[RPBE] single Mo atom adsorbed on a pseudomorphic W bilayer on Ta(110) (remark: the same calculation in r2SCAN+rVV10 missed its lab check on metal adatoms; the added element's arrangement is assumed): adsorption energy from the free atom (negative if bound) = -4.925 eV
[r²SCAN+rVV10] isolated molybdenum adatom on the (0001) surface of cobalt subjected to 1.5% tensile biaxial strain (remark: this method missed its lab check on metal adatoms; functionals disagree on its spin): adsorption energy from the free atom (negative if bound) = -3.354 eV
[DFT-PBEsol] Co monomer on a monolayer of Ta strained pseudomorphically to Mo(110) (remark: the same calculation in r2SCAN+rVV10 missed its lab check on metal adatoms; functionals disagree on its spin; the added element's arrangement is assumed): adsorption energy from the free atom (negative if bound) = -5.453 eV
[DFT-PBEsol] one adsorbed Cl atom on an Ag(111) substrate (remark: not checked against measurements): adsorption energy from the free atom (negative if bound) = -3.235 eV
[DFT-PBEsol] single adatom of Mo on Ru(0001) with one quarter of its top-layer sites taken by Au (remark: the same calculation in r2SCAN+rVV10 missed its lab check on metal adatoms; the added element's arrangement is assumed): adsorption energy from the free atom (negative if bound) = -6.200 eV
[DFT-PBEsol] isolated molybdenum adatom on the (110) surface of copper subjected to 1.5% tensile biaxial strain (remark: the same calculation in r2SCAN+rVV10 missed its lab check on metal adatoms; the adatom is metastable, as it's lower once it enters or rearranges the surface): adsorption energy from the free atom (negative if bound) = -3.708 eV
[RPBE] single Ru atom adsorbed on a pseudomorphic Ag bilayer on W(110) (remark: the same calculation in r2SCAN+rVV10 missed its lab check on metal adatoms; a lower site may have been missed; the adatom is partly embedded, or the surface buckles under it; probably depends on the cell's size; the added element's arrangement is assumed): adsorption energy from the free atom (negative if bound) = -2.247 eV
[rev-vdW-DF2] single aluminum adatom on the silicon (100)-(2×1) surface with one chlorine atom bonded to every dimer atom (remark: the same calculation in r2SCAN+rVV10 missed its lab check on metal adatoms; a lower site between the capping atoms may have been missed): adsorption energy from the free atom (negative if bound) = -1.820 eV
[DFT-PBEsol] one ruthenium atom adsorbed on a 1T-phase SnS2 monolayer (remark: the same calculation in r2SCAN+rVV10 missed its lab check on metal adatoms; functionals disagree on its spin): adsorption energy from the free atom (negative if bound) = -6.162 eV
[r²SCAN+rVV10] a single Rh adatom on Rh(111) with Pd in a quarter of its top layer (remark: this method missed its lab check on metal adatoms; functionals disagree on its spin; the slab's magnetism may be an artefact; the added element's arrangement is assumed): adsorption energy from the free atom (negative if bound) = -4.238 eV
[RPBE] one Ir ad-atom on Ir(111), θ_Cl = 1/4 (remark: the same calculation in r2SCAN+rVV10 missed its lab check on metal adatoms; the adatom is metastable, as it's lower once it enters or rearranges the surface; the added element's arrangement is assumed): adsorption energy from the free atom (negative if bound) = -4.833 eV
[DFT-PBEsol] a single H adatom on Ti(0001) (remark: not checked against measurements; the program warned about an electronic state): adsorption energy from the free atom (negative if bound) = -3.512 eV